elemental silicon-I, substitutional nitrogen complexed with substitutional gold (N<sub>Si</sub>–Au<sub>Si</sub>), charge -1, spin 1/2, about Cs symmetry, nucleus: Si with 4 Si at 2.36 Å, 5.87 Å from the atom with the most spin, mean of 2 alike by DD-PBE0 on HSE06 geometries (remark: the isotropic part lacks core polarization) => isotropic part of the ²⁹Si hyperfine tensor -10.4 MHz, b(²⁹Si) (A∥ = a + 2b) -1.94 MHz
alpha-quartz silicon(IV) oxide, fluorine interstitial complexed with nitrogen substituting for oxygen (F<sub>i</sub>–N<sub>O</sub>), charge -1, spin 1/2, about C1 symmetry, nucleus: Si with 3 O at 1.62 to 1.63 Å and 1 N at 1.69 Å, 1.69 Å from the atom with the most spin by DD-PBE0 on HSE06 geometries (remark: the isotropic part lacks core polarization) => isotropic part of the ²⁹Si hyperfine tensor 35.5 MHz, b(²⁹Si) (A∥ = a + 2b) -2.95 MHz
beta-trisilicon tetranitride (space group P6<sub>3</sub>/m), oxygen interstitial complexed with carbon substituting for nitrogen (O<sub>i</sub>–C<sub>N</sub>), charge +2, spin 1/2, on the N site with 3 Si at a mean 1.73 Å, about C1 symmetry, nucleus: Si with 3 N at 1.70 to 1.72 Å and 1 C at 1.85 Å, 1.85 Å from the atom with the most spin by PBEsol on HSE06 geometries (remark: the isotropic part lacks core polarization) => isotropic part of the ²⁹Si hyperfine tensor 28.5 MHz, b(²⁹Si) (A∥ = a + 2b) 1.71 MHz
4H-carborundum, oxygen interstitial complexed with oxygen substituting for carbon (O<sub>i</sub>–O<sub>C</sub>), 4H polytype, charge +1, spin 1/2, on the hexagonal site of C, about Cs symmetry, nucleus: Si with 4 C at 1.88 to 1.90 Å, 3.05 Å from the atom with the most spin, mean of 2 alike by PBEsol on HSE06 geometries (remark: this charge is never the stable one; the isotropic part lacks core polarization) => isotropic part of the ²⁹Si hyperfine tensor -22.9 MHz, b(²⁹Si) (A∥ = a + 2b) -0.79 MHz
β-Ga2O3 (space group C2/m), Si on Ga's site next to interstitial O, charge 0, spin 1/2, on the Ga site with 4 O at a mean 1.84 Å, about C1 symmetry, nucleus: Si with 5 O at 1.69 to 1.76 Å, part of the defect, 1.7 Å from the atom with the most spin by PBEsol on HSE06 geometries (remark: this charge is never the stable one; the isotropic part lacks core polarization) => isotropic part of the ²⁹Si hyperfine tensor 27.8 MHz, b(²⁹Si) (A∥ = a + 2b) -1.29 MHz
zinc-blende SiGe, vacancy on the silicon sublattice (V<sub>Si</sub>), an ordered alloy, charge +1, spin 1/2, about C3v symmetry, nucleus: Si with 4 Ge at 2.40 to 2.41 Å, 9.82 Å from the atom with the most spin, mean of 3 alike by hybrid DFT (HSE06) (remark: sensitive to the k-mesh; rough, as it's sensitive to the k-mesh; the isotropic part lacks core polarization) => isotropic part of the ²⁹Si hyperfine tensor -1.93 MHz, b(²⁹Si) (A∥ = a + 2b) -0.82 MHz
Si2N2O (space group Cmc21), C on N's site next to a vacancy of O, charge +2, spin 1/2, about C1 symmetry, nucleus: Si with 1 O at 1.62 Å, 2 N at 1.71 to 1.75 Å and 1 C at 1.80 Å, 1.8 Å from the atom with the most spin by DD-PBE0 on HSE06 geometries (remark: the isotropic part lacks core polarization) => isotropic part of the ²⁹Si hyperfine tensor 40.0 MHz, b(²⁹Si) (A∥ = a + 2b) -1.23 MHz